Calculated properties

[r²SCAN] InSbF6 (C2/m): shortest distance from Sb to its first shell of neighbours = 2.190 Å, longest distance from Sb to its first shell of neighbours = 2.198 Å